With HSE06 ΔSCF on r²SCAN geometries, we obtain for S on O's site next to Sr on Hf's site in monoclinic HfO2 (P21/c) (charge +2, on the O site with 3 Hf at 2.04 to 2.14 Å, atom: S with 2 O at 1.65 to 1.66 Å, 4 Hf at 2.47 to 3.28 Å and 1 Sr at 3.00 Å, part of the defect) (remark: such values missed their lab check, which had only other elements) a S 2p core-level shift with respect to S_O in the 0 charge state of 5.20 eV.

Calculations on the Mg<sub>C</sub>–S<sub>C</sub> complex in diamond (carbon) (charge 0, atom: S with 3 C at 1.74 Å and 1 Mg at 2.15 Å, part of the defect) with HSE06 ΔSCF on r²SCAN geometries (remark: such values missed their lab check, which had only other elements; one k-point can split like atoms by about 0.3 eV) yield a S 2p core-level shift with respect to S_C in the +2 charge state of -4.71 eV.